crystal	symmetry	case	functional	remark	result
La$_{2}$PdGa	P4/mmm	(110) face, 5.1 Å film	PET-OMat-S (machine-learned potential)	-	surface energy 0.64 J/m²
silver metaborate	I$\bar{4}$2d	(110) face, 14.8 Å film	DFT (PBEsol)	-	electron affinity 4.50 eV
Li$_{7}$TaO$_{6}$	R3	$\mathrm{Ge_{Li}}$ (site 1 of 3), 1 in 14	DFT (r2SCAN)	-	net spin moment of the cell 1 μB
HfNiGe	P6$_{3}$mc	(10$\bar{1}$0) face, 7.0 Å film	DFT (PBEsol)	-	density of states within about 0.2 eV of the Fermi level 0.743 states/eV per atom
Sc$_{6}$ZnSb$_{2}$	P$\bar{6}$2m	$\mathrm{Hf_{Sc}}$ (12-fold site), 8.33% Hf	DFT (r2SCAN)	-	density of states within about 0.4 eV of the Fermi level 1.133 states/eV per atom
Mo$_{3}$S$_{3}$Br	R$\bar{3}$	-	SOGGA11	-	density of states within about 0.4 eV of the Fermi level 0.587 states/eV per atom
Mg$_{4}$In$_{3}$Cd	P4/mmm	-	MACE-MPA-0 (machine-learned potential)	-	volume 23.1 Å³ per atom
GaAl$_{5}$P$_{4}$As$_{2}$	P3m1	$\mathrm{Pb_{Ga}}$, 1 in 4	hybrid DFT (HSE06)	-	calculated widest gap near the Fermi level 1.085 eV; calculated gap between filled and empty levels 0.000 eV
Ag$_{2}$HgSe$_{2}$	C2/m	neutral $\mathrm{Hg_{i}}$, 35-atom cell, from the pure elements	PET-MAD-S 1.6 (machine-learned potential)	-	defect formation energy 0.89 eV
Co$_{4}$ZnAl$_{5}$	P4/mmm	-	MACE-MPA-0 (machine-learned potential)	-	bulk modulus 130 GPa
InGa$_{3}$Te$_{4}$	P6$_{3}$mc	$\mathrm{Ge_{Ga}}$ (site 3 of 3), 1 in 18	rVV10	-	density of states within about 0.4 eV of the Fermi level 0.092 states/eV per atom
Ti$_{5}$Sb	Cmmm	-	hybrid DFT (HSE06)	doubtful: it includes the strain energy of another functional's geometry	energy of formation -0.27 eV per atom
In$_{4}$GaAs$_{5}$	R3m	-	DFT (PBEsol)	-	shear modulus (Hill average) 27.89 GPa; Young's modulus (Hill average) 72.01 GPa; elastic constant C11 98.86 GPa; elastic constant C12 38.77 GPa; elastic constant C13 32.94 GPa; elastic constant C33 109.4 GPa
Au$_{3}$AgIn$_{3}$Sn	Pmm2	-	DFT (r2SCAN)	-	density of states within about 0.4 eV of the Fermi level 0.307 states/eV per atom
LaCr2P2	I4/mmm	(101) surface, 7.1 Å film	DFT (LDA)	doubtful	density of states within about 0.2 eV of the Fermi level 0.767 states/eV per atom; spin polarisation near the Fermi level -5.61 %; largest spin moment on one atom 3.026 μB
AgAl	P3m1	-	rev-vdW-DF2	-	density of states within about 0.4 eV of the Fermi level 0.290 states/eV per atom
K$_{2}$TlCl$_{3}$	Immm	(001) face, 6.7 Å film	r²SCAN+D3(BJ)-ATM	-	surface energy 0.37 J/m²
MgSc$_{3}$O	Pm$\bar{3}$m	neutral $\mathrm{V_{Sc}}$, 40-atom cell	hybrid DFT (HSE06)	-	density of states within about 0.4 eV of the Fermi level 0.446 states/eV per atom
HfZrSn$_{2}$S$_{8}$	C2/m	neutral $\mathrm{Zr_{Sn}}$, 24-atom cell	DFT (r2SCAN)	-	mean outward shift of the defect site's first shell of neighbours -0.003 Å; largest shift of a host atom 0.067 Å
CuSiAsS	R3m	(11$\bar{2}$0) face, 9.4 Å film	r²SCAN+SOC	doubtful: it includes the strain energy of another functional's geometry	surface energy 0.64 J/m²
KSr$_{2}$RuO$_{5}$	Immm	(100) face, 7.7 Å film	hybrid DFT (HSE06)	not the ground state	ionization potential 4.09 eV
Sn$_{3}$Ge$_{5}$Se$_{2}$Te$_{6}$	Cm	neutral $\mathrm{Se_{Sn}}$ (site 1 of 3), 48-atom cell, from the pure elements	DFT (r2SCAN)	-	defect formation energy 1.32 eV
Ta$_{2}$W$_{2}$VC$_{5}$	I4/mmm	-	PET-OMAD-S (machine-learned potential)	-	elastic constant C44 103.1 GPa; Poisson's ratio (Hill average) 0.298; longitudinal speed of sound in a polycrystal 6.119 km/s; transverse speed of sound in a polycrystal 3.283 km/s; elastic Debye temperature 501.4 K
Ba4LaO5	I4	(100) surface, 12.8 Å film	DFT (PBEsol)	-	surface energy 0.61 J/m²